Zr$_2$Rh$_4$AlSb [R$\bar{3}$m] was studied in MACE-MPA-0 (machine-learned potential), where its lowest optical phonon at the zone centre (negative if imaginary) equals 15.39 cm⁻¹.
HfSe2O6 [P21/c] was studied in SevenNet-l3i5 (machine-learned potential), where its shear modulus (Hill average) equals 17.63 GPa, its Young's modulus (Hill average) equals 44.63 GPa, its Poisson's ratio (Hill average) equals 0.266, its longitudinal speed of sound in a polycrystal equals 3.415 km/s, its transverse speed of sound in a polycrystal equals 1.928 km/s and its elastic Debye temperature equals 249.2 K.
Within DFT (r2SCAN), HgPb$_2$Sn [Cm] (at p = 6 GPa) is found to have a volume of 26 Å³/atom.
Hg6SeS2Te3 [P31m] was studied in PET-OMat-S (machine-learned potential), where its energy of formation equals -0.1 eV/atom.